α-cristobalite SiO2(101) with 4.9 NH2 per nm², etch step (*O)3SiF + HCl(g) → (*O)2SiClF + *OH (HCl breaking the Si-O back bond), 1.63 nm² cell by HSE06-D3(BJ)//r²SCAN+rVV10 (remark: not checked against measurements; a proton is already shared or passed in the adsorbed state; the surface is metastable, as it has a lower form) => adsorption energy ΔE_ads of the unreacted species (more negative = more strongly bound) -0.72 eV
single Ge atom adsorbed on clean MgO(100) by transition-state theory on rev-vdW-DF2 with r²SCAN+rVV10's prefactor (remark: the same calculation in r2SCAN+rVV10 missed its lab check on barriers; assumes that the spin changes freely along the path) => per-path rate constant for hopping in the lowest-barrier direction at 25 °C 78 s⁻¹, per-path rate constant for hopping in the lowest-barrier direction at 100 °C 8400 s⁻¹, per-path rate constant for hopping in the lowest-barrier direction at 250 °C 1.7e+06 s⁻¹, per-path rate constant for hopping in the lowest-barrier direction at 400 °C 3.3e+07 s⁻¹
BAs (space group F-43m), O on As's site at the As core of the 90° Shockley partial, Burgers vector 1/6⟨112⟩, line along ⟨110⟩, glide plane (111), core structure: glide set, with the double-period reconstruction, one defect per 13.5 Å of line by HSE06 on r²SCAN geometries (remark: the same calculation in r2SCAN missed its lab check in Si; includes the potential of a charged line, which depends on the cell; an electronic state is unsure) => E_b to the dislocation (E_b > 0 attractive), E_F − E_VBM = 0.13 eV 2.59 eV, E_b to the dislocation (E_b > 0 attractive), E_F − E_VBM = 0.89 eV 3.67 eV
hydroxylated monoclinic ZrO2 (-111) with terminal OH, bridging OH and H2O densities of 2.3, 2.3 and 2.3 nm⁻² respectively, reaction O-H* + SiH3(NiPr2) → O-SiH3* + HNiPr2 (first ligand exchange), 1.33 nm² cell by r²SCAN+rVV10 (remark: other bonds change too) => d(H–N) at the TS (bond formed) 1.29 Å, d(Si–O) at the TS (bond formed) 2.84 Å, TS bond length of the O–H bond that is cleaved 1.21 Å, TS bond length of the Si–N bond that is cleaved 1.84 Å, minimum possible magnitude of the imaginary frequency at the saddle point 801 cm⁻¹
vapor-phase ligand metathesis of GaH2F with SiH4 giving GaH3 and SiH3F by ωB97M-V//ωB97X-D3(BJ) (remark: not checked against measurements) => activation enthalpy ΔH‡ at 298 K for the singlet pathway from isolated reactants 20.2 kJ mol⁻¹
amorphous indium gallium oxide with an atomic In:Ga ratio of 1:1, In atom (with a share of the trapped electrons; neighbours O at 2.09, 2.11, 2.40 and 2.40 Å; nearest metal In at 2.80 Å; 2.63 Å from the defect) at interstitial H (charge -1; as a hydroxyl; nearest metals In at 2.5 Å, In at 2.5 Å, In at 2.6 Å, In at 2.8 Å and Ga at 3.0 Å) by r2SCAN (remark: a learned potential made the glass; metals trap two of the electrons, and in HSE06 such forms are almost never as stable as charge +1; includes a lasting rearrangement of the glass) => change in s-orbital occupation in the atomic sphere relative to the same atom in the defect-free structure 0.12
interstitial H near the interface of amorphous HfO2 on amorphous In2O3, 0.9 Å into the amorphous In2O3 from interface 1, bonded to 1 O at charge +1, bonded to 1 In at charge -1 by r2SCAN (remark: one site in one model; one charge is only metastable; its depth differs with its charge; the same calculation in HSE06 missed its lab check) => (+1/-1) charge transition level above the a-In2O3 VBM 2.79 eV
hydroxylated m-HfO2 (-111) with 2.3/nm² terminal OH and 2.3/nm² bridging OH, subsequently modified by replacing OH with F (3.1/nm²), recoil ejection of HfF from the surface, kick along the outward normal to the group HfF as a whole with ligands that it shared with its neighbours, which has 6 Hf-O and 1 F-Hf bonds to the surface and whose Hf lies 2.01 Å below the highest atom, 1.31 nm² cell at 0 K, one trajectory after a recoil of 20.18 eV, the departing fragment being the kicked atoms with any ligands that hung on them, less any that have broken away by r²SCAN molecular dynamics (remark: may be off, as the trajectory didn't conserve energy well) => maximum restoring force on the departing fragment 8.09 eV/Å, upward displacement of the departing fragment at the peak retarding force 0.76 Å
reaction Ni(CH3CH(CH2)CH3)Cl* → NiCl* + CH3CH(CH2)CH3* on Al-terminated NiAl(100) by RPBE//rev-vdW-DF2 (remark: the saddle has no imaginary mode on a rigid slab) => forward activation barrier from the adsorbed reactant 0.39 eV
intermediate of the gas-phase ligand exchange Rh(acac)(cod) + AlI3 → Rh(cod)I + Al(acac)I2, singlet, with both the old and the new bonds; acac: acetylacetonate, cod: 1,5-cyclooctadiene by r²SCAN-D4//ωB97X-D3(BJ) (remark: not checked against measurements) => H − H(separated reactants) at 298 K -133.2 kJ mol⁻¹
tetragonal SrTiO3 (space group I4/mcm), Os on Ti's site, charge +2, spin 1, about C1 symmetry, nucleus: O with 1 Os at 1.93 Å, 1 Ti at 2.06 Å and 2 Sr at 2.74 to 2.77 Å, 1.93 Å from the atom with the most spin by HSE06 (remark: some of the distortion may be the host's own) => local p-channel spin population (PAW-sphere projection) 0.114 electrons
amorphous Ta2O5 with 4.7 OH per nm², N atom (in C4H12N2Ti; bonded to 2 C and Ti; one of 2 alike) of the adsorbed product of the step O-H* + O-Ti(NMe2)3* → (O)2Ti(NMe2)2* + HNMe2 (earlier: Ti(NMe2)4 binds at O-H and loses NMe2 as HNMe2), coverage 0.79 per nm² by PBEsol ΔSCF on r²SCAN+rVV10 geometries (remark: not checked against measurements; one small patch, and a learned potential made the glass; the surface is metastable, as it has a lower form; the product may have lower forms) => N 1s binding energy shift relative to N bonded to 2 C and Ti in gas-phase TDMAT -0.52 eV
4H-SiC, F-Sc pair (F_C–Sc_Si), 4H polytype, charge +1, spin 1/2, on the hexagonal site of C and the quasi-cubic site of Si, about Cs symmetry, nucleus: Sc with 4 C at 2.08 to 2.94 Å and 1 F at 2.12 Å, part of the defect, 3.0 Å from the atom with the most spin by PBEsol on HSE06 geometries (remark: not checked against measurements) => C_Q(⁴⁵Sc) -15.8 MHz
hydroxylated rutile SnO2(110) (OH_t 4.7 nm⁻², OH_br 4.7 nm⁻²), W atom (in F5W; bonded to 5 F, and to O of the surface) of the adsorbed product of the step O-H* + WF6 → O-WF5* + HF, coverage 0.78 per nm² by HSE06 ΔSCF on r²SCAN+rVV10 geometries (remark: its lab check passed, but had no case like this; its calibration, in a metal, may not carry over; the product may have lower forms; less sure, as electrons probably drifted into a level that the hole pulls down; functionals disagree widely; less sure for a transition metal in a compound) => W 4f7/2 core-level binding energy (CLBE, from the surface's pre-adsorption vacuum level, aligned to one measured peak) 43.17 eV
Al(111) (clean), band of the symmetric Ru-Al stretch of Al bonded to eight Al and Ru (mixed with the motion of the slab's own bonds; one mode per cell) at the reacting site after the step RuCp2 → Ru(C5H5)* + C5H5*, 1.1 nm² cell by PBEsol (remark: such values missed their lab check in r2SCAN+rVV10; the product may have lower forms; less sure, as it couples to atoms that were held) => harmonic frequency 400 cm⁻¹
NO/Si(100)-(2×1) with NH2 and H on opposite ends of each dimer and every NH2 on the same side of the row, coverage 0.85 per nm², intact by ωB97M-V//r²SCAN+rVV10 (remark: not checked against measurements; at best metastable, as a reacted form is lower in r2SCAN+rVV10) => binding energy to the surface (negative if bound) -0.11 eV
gas-phase dissociative electron attachment e⁻ + Ni(OH)(dmamp) → Ni(OH)⁻ + dmamp, dmamp: 1-dimethylamino-2-methyl-2-propoxo by ωB97M-V//ωB97X-D3(BJ) (remark: not checked against measurements; a ground state's spin is unsure) => thermochemical threshold E_th(0 K) 3.46 eV
clean RuAl(110) surface, ordered monolayer of the amine C4H11N (R-NH2 → RNH2*, R = butyl) by rev-vdW-DF2 (remark: not checked against measurements; r2SCAN+rVV10's magnetism here may be an artefact; a small difference, which magnifies errors) => grafting energy per additional molecule between grafting densities of 3.19 and 3.99 nm⁻² (negative = favourable) -0.9 eV, grafting energy per additional molecule between grafting densities of 3.99 and 5.32 nm⁻² (negative = favourable) -0.8 eV
Mo(110) (clean), band of the scissor of CH2 bonded to two Mo and O (one mode per cell) at the reacting site after the step OMe* → H2C=O* + H* (earlier: OMe is adsorbed alone), 1.1 nm² cell by PBEsol (remark: such values missed their lab check in r2SCAN+rVV10; the product may have lower forms) => harmonic frequency 1367 cm⁻¹
zinc-blende GaP (space group F-43m), Cd on Ga's site next to Cd on Ga's site, charge -1, spin 1/2, about C2v symmetry, nucleus: P with 4 Ga at 2.35 to 2.36 Å, 6.61 Å from the atom with the most spin, mean of 4 alike by PBEsol on HSE06 geometries => net unpaired spin inside the atomic Voronoi polyhedron 0.015 electrons
methyl alcohol adsorbed on a bare (100)-oriented ZrN substrate, coverage 0.73 per nm², intact by vdW-DF2 (remark: the program warned about an electronic state) => shortest bond from adsorbate O to surface Zr 2.43 Å
h-BN (space group P63/mmc), C-Si pair (C_B–Si_B), at the measured lattice, charge +1, spin 1/2, about C1 symmetry by r²SCAN on HSE06 geometries => total spin population on the B atoms 0.08 electrons, total spin population on the C atoms 0.04 electrons, total spin population on the N atoms 0.31 electrons, total spin population on the Si atoms 0.57 electrons
TiN(001)/m-HfO2(010)/TiN(001) stack with 7.5 extra O atoms per nm², added N atom (bonded to 1 N at 1.40 Å and 3 Ti at 2.04 to 2.16 Å; in the electrode's outer plane) at interstitial N (in the electrode's outer plane) in a stack by r²SCAN ΔSCF (remark: atoms' shifts narrowly missed their lab check; one small model of the interface; includes a wider rearrangement of the stack) => N 1s CEBE (zero at E_F, scale calibrated to one measured line) 397.41 eV, ΔBE of N 1s (reference: mean line inside the electrode, defect absent) 0.35 eV
rutile (TiO2), substitutional Hg impurity at the Ti site, net spin 1 μB at charge -1 and 0 μB at charge -2 by HISS (remark: one charge is never the lowest (negative U); depends on the cell's size; such barriers missed their lab check, and real ones can be far lower) => classical e⁻ capture barrier (CCD curve crossing, q_initial = -1) 0.90 eV, electron capture barrier from Marcus theory (initial charge state -1) 0.94 eV